DFT results

(101) surface of α-cristobalite SiO2 with OCH3 at a coverage of 4.9 nm⁻², Ga atom (in C2H6Ga; bonded to 2 C, and to O of the surface) of reacted GaMe3 (split into C2H6Ga (on O) and C2H6 (with CH3 from the slab, with no bond to the surface)), adsorbate coverage of 0.61 per nm² | r2SCAN ΔSCF on r2SCAN+rVV10 geometries (remark: its lab check passed, but had no case like this; its calibration, in a metal, may not carry over; other products may be lower) | EB(Ga 2p3/2) (adsorbate-free surface E_vac = 0, calibrated to one experimental line): 1121.91 eV
clean (010) surface of β-Ga2O3, surface Ga atom (bonded to 3 O, and to Br of the adsorbate; 0.1 Å below the adsorbate-free surface's top heavy atom; Ga-O 1.76 to 1.87 Å, Ga-adsorbate Br 2.57 Å) beside reacted HBr (split into Br (on Ga) and H (on O)), adsorbate coverage of 0.73 per nm² | r2SCAN ΔSCF on r2SCAN+rVV10 geometries (remark: its lab check passed, but had no case like this; the surface is metastable, as it has a lower form; its calibration, in a metal, may not carry over; other products may be lower) | EB(Ga 2p3/2) (adsorbate-free surface E_vac = 0, calibrated to one experimental line): 1123.26 eV
GaN(0001) surface with 3/4 of the topmost Ga atoms terminated by OH and the remaining 1/4 by H2O, surface Ga atom (bonded to 3 N, and to 2 F of the adsorbate; 1.8 Å below the adsorbate-free surface's top heavy atom) beside reacted MoF6 (turned into F6MoO (with O from the slab, on Ga)), adsorbate coverage of 0.95 per nm² | r2SCAN ΔSCF on r2SCAN+rVV10 geometries (remark: its lab check passed, but had no case like this; the slab has an unscreened polarization field; the surface is metastable, as it has a lower form; the slab's own field lowers the top's lines by roughly 0.2 eV against the substrate's; its calibration, in a metal, may not carry over; other products may be lower) | EB(Ga 2p3/2) (adsorbate-free surface E_vac = 0, calibrated to one experimental line): 1122.70 eV
amorphous InGaZnO4 with a surface OH density of 6.9 nm⁻², surface Ga atom (bonded to 4 O, and to N of the adsorbate; 0.8 Å below the adsorbate-free surface's top heavy atom) beside intact adsorbed Hf(NEtMe)4, adsorbate coverage of 0.43 per nm² | HSE06 ΔSCF on r2SCAN+rVV10 geometries (remark: its lab check passed, but had no case like this; one small patch, and a learned potential made the glass; the surface is metastable, as it has a lower form; its calibration, in a metal, may not carry over; at best metastable, as a reacted form is lower) | EB(Ga 2p3/2) (adsorbate-free surface E_vac = 0, calibrated to one experimental line): 1121.91 eV
bare GaAs(110) surface, surface Ga atom (bonded to 3 As, and to As of the adsorbate; 0.5 Å below the adsorbate-free surface's top heavy atom) beside intact adsorbed AsH3, adsorbate coverage of 0.74 per nm² | PBEsol ΔSCF on r2SCAN+rVV10 geometries (remark: its lab check passed, but had no case like this; its calibration, in a metal, may not carry over) | EB(Ga 2p3/2) (adsorbate-free surface E_vac = 0, calibrated to one experimental line): 1121.83 eV
SnO2(110) (rutile), hydroxylated, with 4.7 terminal OH/nm² and 4.7 bridging OH/nm², Ga atom (in C4H10Ga; bonded to 2 C, and to 2 O of the surface) of the adsorbed product of the step O-H* + GaEt3 → O-GaEt2* + C2H6, adsorbate coverage of 0.78 per nm² | r2SCAN ΔSCF on r2SCAN+rVV10 geometries (remark: its lab check passed, but had no case like this; its calibration, in a metal, may not carry over; the product may have lower forms) | EB(Ga 2p3/2) (adsorbate-free surface E_vac = 0, calibrated to one experimental line): 1122.05 eV
bare Pt(111) slab, Ga atom (in C2H6Ga; bonded to 2 C, and to 3 Pt of the surface) of the adsorbed product of the step GaMe3 → GaMe2* + Me*, adsorbate coverage of 0.94 per nm² | r2SCAN ΔSCF on r2SCAN+rVV10 geometries (remark: its lab check passed, but had no case like this; the program warned about the relaxation's electronic state; its calibration, in a metal, may not carry over; the product may have lower forms) | Ga 2p3/2 core-level binding energy relative to EF (calibrated against one experimental peak): 1115.84 eV